Calculated properties

According to PBE, TbCr2B6 (#71) has an E_f of -0.57 eV/atom.
At the r²SCAN+rVV10 level, NiMn2TiO6 (#146) shows a maximum magnetic moment on an individual atom of 3.92 μB, a spontaneous magnetization of 0.00 T and an energy by which FM order is favored over the best competing order of -83 meV per magnetic atom.
According to r2SCAN, ZrNi4As2 (#136) has a mismatch between the occupied parts of the Ni d band and the palladium d band of 0.47 eV.
At the an optimally tuned hybrid (PBE-based) level, NaLi4F5 (#87) shows a calculated band gap indirectness (E_dir − E_g) from the optimally tuned hybrid of 0.00 eV, an optimally tuned α_SR of 47.8 % and a spread Ω of the Wannier function used in the optimal tuning of 0.58 Å².